Simulation summary

At the GGA-PBEsol level, Ba7Cu24ZrO32 (P1) (remark: the magnetic order is undecided) shows a total magnetic moment per atom of 0.0 Bohr magnetons per atom.
At the r2SCAN+U level, Ni16Sn15AsO48 (R3) (remark: the magnetic order is undecided) shows a total magnetic moment per atom of 0.0 Bohr magnetons per atom.
According to r2SCAN+rVV10, NaPrTe2 (R-3m) (remark: 4f moments left out) has a total magnetic moment per atom of 0.0 Bohr magnetons per atom.
According to r2SCAN+rVV10, BaPb2Cl6 (P-31m) has a total magnetic moment per atom of 0.0 Bohr magnetons per atom.
At the HSE06 hybrid DFT level, Ca3PbV12O32 (C2/m) (remark: the magnetic order is undecided) shows a total magnetic moment per atom of 0.1 Bohr magnetons per atom.
At the r2SCAN meta-GGA level, Li5NbO5 (C2/c) shows a total magnetic moment per atom of 0.0 Bohr magnetons per atom.
At the r2SCAN meta-GGA level, CoIr2Te6 (C2/m) (remark: the magnetic order is undecided) shows a total magnetic moment per atom of 0.1 Bohr magnetons per atom.
According to r2SCAN+rVV10, TbRhCd2 (Cmcm) (remark: 4f moments left out) has a total magnetic moment per atom of 0.0 Bohr magnetons per atom.